1. Sc atom adsorbed on free-standing graphene containing a divacancy with 4 O-for-C substitutions around its edge: rev-vdW-DF2 on r²SCAN+rVV10 geometries (remark: not checked against measurements; leaving the opening costs more) barrier to pass through the sheet from where it lands 0.76 eV, barrier to pass through the sheet from its deepest site 1.24 eV
2. one In atom on free-standing monolayer 1H-MoS2 with one S vacancy in the upper face, at 4% biaxial tension: r²SCAN+rVV10 (remark: not checked against measurements; assumes that the spin changes freely) barrier to pass through the sheet from where it lands (from above) 4.56 eV, barrier to pass through the sheet from where it lands (from below) 4.21 eV
3. single Al atom on suspended single-layer GaSe with one V_Se in the top face: rev-vdW-DF2 on r²SCAN+rVV10 geometries (remark: not checked against measurements; may not be converged; a trap on the path costs more to leave; from below, a trap on the path costs more to leave) barrier to pass through the sheet from where it lands (from above) 1.26 eV, barrier to pass through the sheet from where it lands (from below) 1.22 eV
4. one Bi atom on free-standing pristine monolayer 1H-MoSe2: r²SCAN+rVV10 (remark: not checked against measurements; assumes that the spin changes freely) barrier to pass through the sheet from where it lands 5.80 eV
5. one Pd atom on free-standing graphene with a six-atom hole (one ring) whose 6 rim atoms each carry one F: RPBE on r²SCAN+rVV10 geometries (remark: not checked against measurements) barrier to pass through the sheet from where it lands 1.86 eV
6. one Cr atom on free-standing graphene with a single C vacancy under 6% biaxial tensile strain: RPBE on r²SCAN+rVV10 geometries (remark: not checked against measurements; leaving the opening costs more) barrier to pass through the sheet from where it lands 1.22 eV
7. one Cl atom on free-standing monolayer h-BN with a divacancy: rev-vdW-DF2 on r²SCAN+rVV10 geometries (remark: r2SCAN+rVV10 missed the one such barrier measured; bonds of the sheet break open; only between two bound sites, not for getting free; leaving the opening costs more; partly strain, at r2SCAN+rVV10's lattice constant) barrier to pass through the sheet from where it lands 0.82 eV
8. single Ni atom on freestanding graphene with a four-atom vacancy (one C atom and its three neighbours missing): r²SCAN+rVV10 (remark: not checked against measurements; the atom falls into the opening, which then holds it; a hop in from further out wasn't calculated; leaving the opening costs more) barrier to pass through the sheet from where it lands 0.00 eV
9. single W atom on suspended pristine single-layer h-BN, 4% biaxial tension applied: HSE06+rVV10 on r²SCAN+rVV10 geometries (remark: not checked against measurements; assumes that the spin changes freely) barrier to pass through the sheet from where it lands 3.31 eV
10. one Rh atom on a perfect, vacancy-free 1H-MoTe₂ ML sheet (freestanding): r²SCAN+rVV10 (remark: not checked against measurements; a trap on the path costs more to leave) barrier to pass through the sheet from where it lands 0.82 eV
11. W adatom on free-standing 1H-phase MoS₂ monolayer with three missing S columns about a single ring: rev-vdW-DF2 on r²SCAN+rVV10 geometries (remark: not checked against measurements; may not be converged; leaving the opening costs more) barrier to pass through the sheet from where it lands 2.10 eV
12. one Ni atom on suspended single-layer 1H-WS₂ with two adjacent S2 double vacancies, each an empty column: RPBE on r²SCAN+rVV10 geometries (remark: not checked against measurements) barrier to pass through the sheet from where it lands 2.29 eV
13. Ag on free-standing pristine 1L 1H-MoS₂ under +2% biaxial strain (tensile): r²SCAN+rVV10 (remark: not checked against measurements) barrier to pass through the sheet from where it lands 4.72 eV
14. isolated Nb atom on free-standing monolayer 1H-MoS₂ containing a tilt grain boundary of misorientation angle 21.8° made of 5- and 7-membered rings with S-S homoelemental bonds: r²SCAN+rVV10 (remark: not checked against measurements; the atom falls into the opening, which then holds it; leaving the opening costs more) barrier to pass through the sheet from where it lands 0.00 eV
15. one W atom on suspended single-layer 1H-MoSe₂ with two vertically aligned Se vacancies, one per face: RPBE on r²SCAN+rVV10 geometries (remark: not checked against measurements; leaving the opening costs more) barrier to pass through the sheet from where it lands 2.49 eV
16. single ruthenium adatom on suspended monolayer PtS₂ (1T polytype) without defects: HSE06+rVV10 on r²SCAN+rVV10 geometries (remark: not checked against measurements; may not be converged; a trap on the path costs more to leave; assumes that the spin changes freely) barrier to pass through the sheet from where it lands 1.65 eV
17. single vanadium adatom on suspended monolayer SnS₂ (1T polytype) without defects: r²SCAN+rVV10 (remark: not checked against measurements; assumes that the spin changes freely) barrier to pass through the sheet from where it lands 2.45 eV, barrier to pass through the sheet from its deepest site 4.42 eV
18. one Ni atom on free-standing monolayer h-BN with a 21.8° tilt boundary of pentagons and heptagons, with N-N bonds: HSE06+rVV10 on r²SCAN+rVV10 geometries (remark: not checked against measurements) barrier to pass through the sheet from where it lands (from above) 2.41 eV, barrier to pass through the sheet from where it lands (from below) 2.41 eV
19. isolated Mn atom on a suspended pristine InSe monolayer: HSE06+rVV10 on r²SCAN+rVV10 geometries (remark: not checked against measurements; the top is a crossing of two electronic states; may not be converged; a trap on the path costs more to leave) barrier to pass through the sheet from where it lands 0.40 eV
20. single cobalt adatom on suspended monolayer ZrS₂ (1T polytype) without defects: HSE06+rVV10 on r²SCAN+rVV10 geometries (remark: not checked against measurements; assumes that the spin changes freely) barrier to pass through the sheet from where it lands 2.40 eV
21. one Zr atom on free-standing graphene with a four-atom hole (one C and its three neighbours) whose 6 rim atoms each carry one H: rev-vdW-DF2 on r²SCAN+rVV10 geometries (remark: not checked against measurements; assumes that the spin changes freely; leaving the opening costs more) barrier to pass through the sheet from where it lands 0.06 eV, barrier to pass through the sheet from its deepest site 0.35 eV
22. one Zn atom on suspended single-layer 1H-MoS₂ with two adjacent S2 double vacancies, each an empty column: rev-vdW-DF2 on r²SCAN+rVV10 geometries (remark: not checked against measurements) barrier to pass through the sheet from where it lands 1.86 eV
23. isolated Ni atom on free-standing monolayer 1H-MoS₂ with one Re-for-Mo substitution: RPBE on r²SCAN+rVV10 geometries (remark: not checked against measurements) barrier to pass through the sheet from where it lands 3.25 eV
24. one Ga atom on free-standing monolayer graphene with a pore from four removed atoms (one C and its three nearest neighbours) edged by 6 atoms each bearing one H: RPBE on r²SCAN+rVV10 geometries (remark: not checked against measurements) barrier to pass through the sheet from where it lands 1.54 eV